## one hydrogen atom introduced into the amorphous MoN structure, mean over cells
r²SCAN on a learned potential's geometries results
remark: a learned potential made the glass; too high, as those sites weren't relaxed in DFT
median energy of its other sites above the most stable: 1.35 eV

## adlayer of PtCp on Si-terminated PtSi(011) (axes b < a < c), 1.58 nm² cell
optB88-vdW//rev-vdW-DF2 results
remark: not checked against measurements; lies above a mixture of thinner and denser layers in rev-vdW-DF2
mean formation energy per adsorbate (1.3 per nm², against Pt(s), CH4(g) and H2(g)): 5.19 eV

## amorphous Al2O3 with 7.2 OH per nm², MoO2Cl2 adsorbed on a full inhibitor layer of benzotriazole (bound by benzotriazole + OH* → C6H4N3* + H2O; 3.6 per nm²), less one molecule per cell,, 1.11 nm² cell, gas at 10 Pa
transition-state theory on optB88-vdW//r²SCAN+rVV10 results
remark: not checked against measurements; one patch of a glass that a learned potential made; the slab has a lower form; with estimated vibrations
log10 of the equilibrium fractional coverage by the intact molecule, ignoring reactions (400 °C): -4.4

## bare ruthenium(0001), reaction [C5H14NSi]* + Hf(OtBu)4 → OtBu* + [C5H14NSi]Hf(OtBu)3* (Hf(OtBu)4 = tetrakis(tert-butoxo)hafnium) at a full inhibitor layer of (dimethylamino)trimethylsilane (bound by SiMe3(NMe2) → SiC5H14N* + ½ H2; 1.9 per nm²), 1.57 nm² cell, gas at 10 Pa
transition-state theory on rev-vdW-DF2//r²SCAN+rVV10 results
remark: not checked against measurements; a structure isn't fully relaxed; from a constrained structure, not a true saddle; the final products' energy is unknown; with estimated vibrations
log10 of the net rate per site in s⁻¹, ignoring competing reactions (150 °C): -32.4
log10 of the net rate per site in s⁻¹, ignoring competing reactions (250 °C): -27.3
log10 of the net rate per site in s⁻¹, ignoring competing reactions (350 °C): -23.7

## substrate-free ZrO2 film 5 cation layers thick, cut parallel to the (111) plane of the monoclinic P21/c crystal, at -3% biaxial strain, bare
r²SCAN+rVV10 results
remark: this method missed its lab check
change from the bulk in the spacing between cation layers 1 and 2 (counted from the surface, mean of both faces): 0.6 %
change from the bulk in the spacing between cation layers 2 and 3 (counted from the surface, mean of both faces): 0.6 %

## insertion TiI4(g) + SiCl2(g) → Ti(SiCl2I)I3(g)
CCSD(T)//ωB97X-D3(BJ) results
remark: the same calculation in ωB97M-V missed its lab check on transition metals' reaction enthalpies; a species has a lower, rearranged form
reaction enthalpy at 298 K: -69.6 kJ/mol

## N(CH3)3(a) → CH3N(CH2)CH3(a) + H(a) on the Al-terminated (100) face of RuAl
optB88-vdW//rev-vdW-DF2 results
remark: the same calculation in rev-vdW-DF2 missed its lab check
activation barrier from the adsorbed reactant: 1.45 eV
energy of the transition state relative to the gas-phase reactant: 0.41 eV

## bare cobalt(0001), reaction Ru(tmm)(CO)3 → Ru(tmm)(CO)2* + CO* (Ru(tmm)(CO)3 = tricarbonyl(trimethylenemethane)ruthenium) at a full inhibitor layer of bis(dimethylamino)dimethylsilane (bound by SiMe2(NMe2)2 → SiC6H17N2* + ½ H2; 0.7 per nm²), 1.47 nm² cell, gas at 10 Pa
transition-state theory on r²SCAN+rVV10 results
remark: not checked against measurements; from a constrained structure, not a true saddle; the product can fall back, so it assumes a further step that takes 1 s; with estimated vibrations
log10 of the net rate per site in s⁻¹, ignoring competing reactions (150 °C): 4.1
log10 of the net rate per site in s⁻¹, ignoring competing reactions (250 °C): 3.6
log10 of the net rate per site in s⁻¹, ignoring competing reactions (350 °C): 2.9

## low-density amorphous InGaZnO4 (4.75 g/cm³), O atom (bonded to 1 In, 1 Ga and 1 Zn; 1.99 Å from the defect) at interstitial H (charge +1; as a hydroxyl; nearest metals Zn at 2.4 Å, Zn at 2.4 Å, Ga at 2.7 Å, In at 2.9 Å and Zn at 3.4 Å)
r2SCAN results
remark: not checked against measurements; a learned potential made the glass; without the cell's charged background, about 0.2 eV higher per unit of positive charge; with the core hole its sign may differ
initial-state O 1s binding-energy shift (relative to its element's mean in the defect-free film): 0.23 eV
initial-state O 1s binding-energy shift (relative to the same atom without the defect): 0.23 eV

## InCl3 + H → InCl2 + HCl abstraction transition state in the gas phase, doublet path
ωB97X-D3(BJ) results
magnitude of the imaginary frequency: 699 cm-1
In-H distance (additional bond between the two reactants): 1.88 Å
In-H Mayer bond order (additional bond between the two reactants): 0.51
total Hirshfeld charge on the first reactant's atoms: -0.02 e
net spin population on the first reactant's atoms: 0.81

## amorphous MoO3 with 4.1 OH per nm² (a model of molybdenum's native oxide), reaction [C4H9O3P]H* + MoO2Cl2 → [C4H9O3P]MoO2Cl* + HCl at a full inhibitor layer of butylphosphonic acid (bound by BuPO3H2 + OH* → PC4H10O3* + H2O; 3.4 per nm²), less one molecule per cell,, 1.46 nm² cell
ωB97M-V//r²SCAN+rVV10 results
remark: not checked against measurements; one patch of a glass that a learned potential made; the reference layer relaxed to a lower form
reaction energy (from the separated reactants to the adsorbed products): -0.71 eV

## gas-phase dissociation MoCl4(NCMe)⁺ → MoCl4⁺ + MeCN, NCMe: acetonitrile
ωB97M-V//ωB97X-D3(BJ) results
remark: not checked against measurements
dissociation energy at 0 K: 1.55 eV

## step in which adsorbed CH2CCHCCH and adsorbed O react to give adsorbed CHCCHCCH and adsorbed OH on Mo(110)
RPBE//rev-vdW-DF2 results
activation barrier from the separately adsorbed reactants: 1.41 eV

## YPt2Si2 (I4/mmm), r2SCAN structure
LAK + Boltzmann transport with a constant relaxation time results
remark: the same calculation in r2SCAN missed its lab check on Hall coefficients for a constant mean free path
ordinary weak-field Hall coefficient at 295 K (negative if electron-like) (field along a): 1.75 ×10⁻¹⁰ m³/C
ordinary weak-field Hall coefficient at 295 K (negative if electron-like) (field along c): -1.34 ×10⁻¹⁰ m³/C
ordinary weak-field Hall coefficient at 295 K (negative if electron-like) (averaged over directions): 0.718 ×10⁻¹⁰ m³/C

## decomposition of adsorbed SiBr2 to adsorbed SiBr and adsorbed Br on silicon-terminated TiSi(210) (indexed with b < c < a)
RPBE//rev-vdW-DF2 results
remark: not checked against measurements
reaction energy (each species adsorbed separately): -0.04 eV

## yttrium–mercury neutral-atom pair in isolation, lowest electronic state found, the interaction energy over the bare nuclei's repulsion
scalar-relativistic r²SCAN results
remark: not checked against measurements
screening function (1.4 Å apart): 0.00157
screening function (1.5 Å apart): 0.00114
screening function (1.6 Å apart): 0.000838
screening function (1.8 Å apart): 0.000450
screening function (2 Å apart): 0.000234
screening function (2.2 Å apart): 0.000112

## gaseous Si(OMe)3(OEt)⁺, doublet, cation of: ethoxytrimethoxysilane
ωB97X-D3(BJ) results
shortest Si-O distance (center to ligand): 1.588 Å
longest Si-O distance (center to ligand): 1.775 Å
smallest O-Si-O angle: 100 degrees
largest O-Si-O angle: 119 degrees

## amorphous InZnO_x (In/Zn = 1/2), Zn atom (bonded to 4 O; 3.65 Å from the defect) at an O vacancy holding one H (charge +1; as H on metal; the missing O was bonded to 3 In and 1 Zn; nearest metals Zn at 2.1 Å, In at 2.1 Å, In at 2.6 Å, In at 3.1 Å and In at 3.2 Å)
r2SCAN results
remark: such values missed their lab check; a learned potential made the glass
quadrupole coupling C_Q of ⁶⁷Zn: 19.0 MHz
field-gradient asymmetry η: 0.83

## gaseous BiS⁻, triplet, anion of: bismuth monosulfide
PBE0-D3(BJ)//ωB97X-D3(BJ) results
remark: the singlet is spin-contaminated, so the true gap is probably about twice this
electronic energy of the singlet relative to the triplet: 0.21 eV

## aluminum–palladium neutral-atom pair in isolation, lowest electronic state found, relative to the separate atoms
scalar-relativistic CCSD(T) results
remark: not checked against measurements
interaction energy (1.8 Å apart): -1.067 eV
interaction energy (2 Å apart): -2.493 eV

## beta-Si3N4, Ga_Si, charge -1, no free-carrier scattering, 1e20 defects/cm³, averaged over directions
r²SCAN + T-matrix and Boltzmann transport results
remark: this method missed its lab check on dopants that give free carriers; the defect's scattering is probably a little low; this method makes the pure crystal's conductivity far too high; a defect's relative effect may be much too large
reduction of the lattice thermal conductivity at 300 K: 54 %

## bare W(110), ordered monolayer of the carboxylic acid C9H18O2 (R-COOH → RCOO* + ½ H2, R = octyl), 3.54 molecules per nm², 1 per cell
rev-vdW-DF2 results
remark: not checked against measurements
work function of the uncoated surface: 5.11 eV

## clean wz-ZnO(10-10) surface, Cl atom (bonded to 3 Zn of the surface) of the adsorbed product of the step MoO2Cl* → MoO2* + Cl* (earlier: MoO2Cl2 dissociates at its bond to Cl), coverage 0.75 per nm²
r²SCAN+rVV10 results
remark: the product may have lower forms
shortest bond length Cl-Zn (to the surface): 2.33 Å
longest bond length Cl-Zn (to the surface): 2.62 Å
height above the adsorbate-free surface's top heavy atom: 0.5 Å

## Al(CH3)2BrCl(a) → Al(CH3)2Cl(a) + Br(a) on Al3Sc(111)-Al/Sc
RPBE//rev-vdW-DF2 results
activation barrier from the adsorbed reactant: 0.16 eV